DFT results

compound	symmetry	system	functional	result	lab value
ZrW5N6	P-31m	-1% uniaxial strain along [1-100]	PW91	electronic DOS in a window of about ±0.4 eV centered on the Fermi energy 0.434 states/eV per atom	-
PVSe₂Te₂	P2/m, #10	-	DFT-LDA	electronic DOS in a window of about ±0.4 eV centered on the Fermi energy 0.445 states/eV per atom; largest local spin magnetic moment μ_spin 0.953 μB	-
Pb₆C₅	C2/m, #12	same cell size and shape as Sn₆C₅	vdW-DF-cx	electronic DOS in a window of about ±0.4 eV centered on the Fermi energy 0.355 states/eV per atom	-
tetragonal Mn₂Sb	-	(001) plane strained biaxially by -2.4%	DFT-LDA	electronic DOS in a window of about ±0.4 eV centered on the Fermi energy 0.920 states/eV per atom; largest local spin magnetic moment μ_spin 2.867 μB	unstrained Mn2Sb (P4/nmm): ordered moment 2.1 μB (for Mn, site I, neutron diffraction)